At the GGA-PBEsol level, a P_N center (next to 2 Mg and 4 Zr) in tetragonal MgZr₃N₄ [I4/mmm] (sublattice concentration 1/20) shows a substitution energy of 3.21 eV.
According to r²SCAN+D3(BJ)-ATM, a (101̄0) slab of trigonal ordered TaW₄.₅Mo₀.₅ [P3̄m1] (slab thickness = 3.9 Å) has a vacuum work function of 4.25 eV.
According to HSE, a (110) slab of monoclinic K₂PuCl₆ [C2/m] (slab thickness = 17.6 Å) has a VBM depth below vacuum of 7.92 eV.
At the MS-PBEl level, tetragonal Ca₄MgAg₃ [P4/mmm] shows a near-Fermi-level density of states (DOS, window half-width ≈ 0.4 eV) of 0.709 states/eV per atom.
At the MS1 level, a free-standing 2D crystal of monoclinic WMoS₂Se₂ [P2/m] (3 layers thick) (remark: doubtful) shows a CBM depth below vacuum of 4.39 eV.
At the GGA-PBEsol level, a V_Cu⁰ center in tetragonal Ir₄NiCuGa₂ [P4/mmm] (32-atom simulation cell) shows a near-Fermi-level density of states (DOS, window half-width ≈ 0.4 eV) of 0.913 states/eV per atom, a spin polarization ratio near the Fermi energy of -3.43 %, a M_tot per cell of 4.688 Bohr magnetons and a maximum local spin moment of 0.597 Bohr magnetons.
According to MEAM (force field), trigonal MnFe₄Co [P3m1] (remark: without LO-TO splitting) has a highest Γ-point phonon frequency of 291 cm^-1.
According to r²SCAN+D3(BJ), orthorhombic ordered Ta₀.₂₅Nb₀.₇₅Pt₃ [Fmm2] has a near-Fermi-level density of states (DOS, window half-width ≈ 0.4 eV) of 0.542 states/eV per atom.